crystal	system	functional	remark	stable charge state for E_F from E_V to E_C in Si0.75Ge0.25 [e]
SiO2 on Si0.75Ge0.25(110) coherently strained to Si	Si dangling bond (backed by three Si, a centre of the Pb family) with B in place of the Si near the interface, within Si0.75Ge0.25, 0.8 Å from interface no. 2	r²SCAN	one site in one model; shallow levels aren't counted	0.00